With LDA, we obtain for polar orthorhombic Hf0.5Zr0.5O2 (space group Pca2_1) with 12.5% of the cations replaced by Sc and 12.5% by Ta (zero external stress, one special quasi-random Hf12Zr12Sc4Ta4O64 cell, domain-wall-free switching with interchange of the spacer and polar layers) (remark: not checked against measurements; another path to the same state is lower) a switching barrier E_b of 121.1 meV per formula unit.
Calculations on polar orthorhombic HfO2 (space group Pca2_1) with 12.5% of the cations replaced by Ga and 12.5% by Ta (zero external stress, one special quasi-random Hf24Ga4Ta4O64 cell, domain-wall-free switching with interchange of the spacer and polar layers) with LDA (remark: not checked against measurements) yield a switching barrier E_b of 66.0 meV per formula unit, a relative energy of the reversed state (initial state = 0, dopants not redistributed) of 12.7 meV per formula unit and a spontaneous polarisation along c, taken as half the switched charge of 49.3 μC/cm2.